Simulation summary

crystal	case	functional	remark	(3+/5+) level relative to the valence band maximum [eV]
monoclinic ZrO2	complex of Cl incorporated on the O sublattice and Si incorporated on the Zr sublattice (ClO–SiZr)	PBE0	Cl_O–Si_Zr(+5) can rearrange into a lower defect; Cl_O–Si_Zr(+5) may not be converged; the host may rearrange around Cl_O–Si_Zr(+3); the host may rearrange around Cl_O–Si_Zr(+5)	0.62